{"formula": "alpha-GaN", "case": "Ca substitutional on Ga neighboring an Al substitutional on Ga, net charge -1 e", "xc": "r2SCAN", "Bader charge on a single N atom at 1.2 Å from the defect centre [e]": -1.88, "Bader charge on a single N atom at 2.4 Å from the defect centre [e]": -1.81, "Bader charge on a single N atom at 2.5 Å from the defect centre [e]": -1.80, "Bader charge on a single Ga atom at 2.7 Å from the defect centre [e]": 1.60, "average partial charge from Bader analysis of 2 nitrogen atoms 2.8 Å away from the defect center [e]": -1.67, "Bader charge on a single Ga atom at 2.8 Å from the defect centre [e]": 1.60}
{"formula": "amorphous Si₃N₄ surface with F and NH densities of 4.3 and 4.3 nm⁻², respectively", "case": "surface N atom (bonded to H and 2 Si, and to Ga of the adsorbate; 0.8 Å below the adsorbate-free surface's top heavy atom) beside intact adsorbed GaMe3, surface concentration Γ = 0.86 nm⁻²", "xc": "r²SCAN on r²SCAN+rVV10 geometries", "remark": "one small patch, and a learned potential made the glass; the surface is metastable, as it has a lower form", "net Bader charge of the nitrogen atom in the ground state [e]": -1.94, "Bader charge of N with the core hole (hole charge included) [e]": -1.63}
{"formula": "2H-AlN", "case": "S substitutional on N neighboring a Mg substitutional on Al, net charge 0 e", "xc": "r2SCAN", "average partial charge from Bader analysis of 3 nitrogen atoms 2.4 Å away from the defect center [e]": -2.36, "average partial charge from Bader analysis of 3 aluminum atoms 2.8 Å away from the defect center [e]": 2.38, "average partial charge from Bader analysis of 2 aluminum atoms 3.2 Å away from the defect center [e]": 2.40, "Bader charge on a single N atom at 3.4 Å from the defect centre [e]": -2.40, "Bader charge on a single N atom at 3.7 Å from the defect centre [e]": -2.42, "average partial charge from Bader analysis of 3 aluminum atoms 3.7 Å away from the defect center [e]": 2.40}
{"formula": "m-HfO₂", "case": "N interstitial defect neighboring a Zr substitutional on Hf, charge -1, on the O site with 3 Hf at 2.04 to 2.14 Å, atom: N with 1 O at 1.51 Å, 2 Hf at 2.11 to 2.20 Å and 1 Zr at 2.22 Å, part of the defect", "xc": "r2SCAN", "net Bader charge on N in the ground state [e]": -0.89}